Computed values

Task: estimate the r2SCAN result for an In atom (bonded to 5 O at 2.09 to 2.17 Å) in amorphous InGaZnO4 of low density (5.24 g/cm³) (defect-free, quenched sample 3) (remark: such values missed their lab check, which had only other elements; a learned potential made the glass).
Answer: C_Q (e²qQ/h) of ¹¹⁵In 249 MHz and quadrupolar asymmetry parameter η_Q 0.26

Task: estimate the r2SCAN result for an In atom (bonded to 5 O at 2.07 to 2.38 Å) in amorphous In2O3 (a-In2O3) (pristine structure from quench run 4) (remark: such values missed their lab check, which had only other elements; a learned potential made the glass).
Answer: C_Q (e²qQ/h) of ¹¹⁵In 269 MHz and quadrupolar asymmetry parameter η_Q 0.57

Q: What does LAK on r2SCAN geometries give for an In atom (bonded to 5 O; to 6 O without the defect; 2.29 Å from the defect) at an O vacancy (charge +2; the missing O was bonded to 4 In; nearest metals In at 2.0 Å, In at 2.3 Å, In at 2.4 Å, In at 2.4 Å and Ga at 3.3 Å) in amorphous In-Ga-Zn oxide (In:Ga:Zn = 3:1:2) (remark: such values missed their lab check, which had only other elements; a learned potential made the glass; includes a lasting rearrangement of the glass)?
A: The C_Q (e²qQ/h) of ¹¹⁵In is 186 MHz.

Q: What does LAK on r2SCAN geometries give for an In atom (bonded to 6 O at 2.04 to 2.39 Å) in a-In-Zn-O (cation ratio In:Zn = 5:1) (pristine structure from quench run 1) (remark: such values missed their lab check, which had only other elements; a learned potential made the glass; the sign means little, as η is near 1)?
A: The C_Q (e²qQ/h) of ¹¹⁵In is -227 MHz.